TlCuZrTe3 (Cmcm, no. 63) by HSE06 -> calculated band-gap energy 0.3 eV
BaLaAgCuO4 (P4mm, no. 99) by r2SCAN linear response, Monte Carlo -> Néel temperature from linear-response theory 222 K
BaNiC2 (I-4m2, no. 119) by r2SCAN+rVV10 -> net spin moment 0.0 μ_B/atom
NaNi2AlO6 (P-31m, no. 162) by r2SCAN+rVV10 -> ρ_calc 3.86 g/cc, ΔE vs. competing phases 32 meV/atom, E_coh 4.91 eV per atom
Sr3Fe2O5 (Immm, no. 71) by r²SCAN -> volume per atom 14 Å³/atom
baddeleyite-type lutetium oxyfluoride by r2SCAN+D4 -> volume per atom 13 Å³/atom
lithium borohydride phase III by DD-RSH-CAM -> calculated bandgap difference (lowest direct − fundamental, DD-RSH-CAM) 0.86 eV
RbReNCl5 (P-1, no. 2) by r2SCAN+rVV10 -> ΔHf -1.2 eV per atom
palladium trichloride (C2/c, no. 15) by r2SCAN+rVV10 -> ΔHf -0.7 eV per atom
Mn3VO6 (P1) by r2SCAN+U -> ρ_calc 4.85 g/cc
CsNaF2 (P4/nmm) by r²SCAN -> ρ_calc 4.11 g/cc, ΔE vs. competing phases 21 meV/atom, E_coh 3.76 eV per atom
ZrFeH6 (F-43m, no. 216) by r²SCAN -> volume per atom 7 Å³/atom
LaBiNi2O6 (P2_1/m, no. 11) by r2SCAN+U -> largest site-resolved magnetic moment 1.64 μ_B, net magnetization 0.00 T, FM stabilisation energy against the most favourable competing order -83 meV per magnetic atom
TlCuRe2O8 (P-3m1, no. 164) by r2SCAN+rVV10 -> net spin moment 0.0 μ_B/atom
protactinium diantimonide (P4/nmm, no. 129) by r²SCAN -> largest site-resolved magnetic moment 0.55 μ_B, net magnetization 0.00 T, magnitude of the spin polarisation of the Fermi-level density of states 0.0 %, FM stabilisation energy against the most favourable competing order -5 meV per magnetic atom
Ba2GdWO6 (C2/m, no. 12) by r2SCAN+U -> volume per atom 15 Å³/atom
Th3CoIr2Ga3 (P-62m, no. 189), NSP calculation by r²SCAN -> shear modulus G 48 GPa, Young modulus 130 GPa
FeRu(BO3)2 (P-1) by r2SCAN+U -> ρ_calc 4.88 g/cc, ΔE vs. competing phases 54 meV/atom
ruthenium(IV) oxide (Pnma, no. 62), NSP calculation by r²SCAN -> ΔHf -1.1 eV per atom; vs expt.: RuO2 (P42/mnm): formation enthalpy -305 kJ/mol
Y2NiCoO6 (P2_1/c, no. 14) by r2SCAN+U -> net spin moment 0.3 μ_B/atom
Ba2ScRuO6 (I4/mmm, no. 139) by r²SCAN -> ΔHf -2.8 eV per atom
P2O5 (C2) by r2SCAN+rVV10 -> ρ_calc 2.82 g/cc, E_coh 5.17 eV per atom; vs expt.: P2O5 (amorphous): cohesive energy 5.0389 eV per atom (298 K, thermochemical); P2O5 (phase not stated): density 2300 kg/m³, or 2.3 g/cm³ (298 K)
RbNa2Mo3As3 (P21/m), no spin by r²SCAN -> ΔHf -0.4 eV per atom
FePd2O6 (P3) by r2SCAN+U -> ΔHf -0.7 eV per atom